Calculated properties

formula	system	theory	remark	result
Ag(111)/Si(111) interface with In on the Si site	0.65×10¹⁴ cm⁻²	r²SCAN	another sort of site lies lower; an idealized interface; this method failed its lab check	dopant segregation energy (interface minus Si bulk) -0.82 eV; ΔSBH for electrons (doped − undoped) -0.01 eV
TiSi(101)/Si(001) contact with B dopant atoms on interfacial Si sites	0.84×10¹⁴ cm⁻²	r²SCAN	an idealized interface; this method failed its lab check	dopant segregation energy (interface minus Si bulk) -0.49 eV; segregation energy E_seg from the TiSi interior -0.39 eV; ΔSBH for electrons (doped − undoped) 0.01 eV
Al in place of Si at the interface of SiO2 on Si(111), abrupt model	0.49×10¹⁴ per cm²	r²SCAN	a nearly equal site gives another shift; an idealized interface; this method failed its lab check	dopant segregation energy (interface minus Si bulk) -1.13 eV
Ti5Si3(0001)/Si(111) contact with C dopant atoms on interfacial Si sites	1.95×10¹⁴ cm⁻²	HSE06	another sort of site lies lower; the contact is strongly strained; the reference site may not be converged; a lone dopant may differ; an idealized interface; the same calculation in r2SCAN failed its lab check	dopant segregation energy (interface minus Si bulk) -2.69 eV; segregation energy E_seg from the Ti5Si3 interior -3.63 eV; site energy inside Ti5Si3 with respect to that inside Si 0.94 eV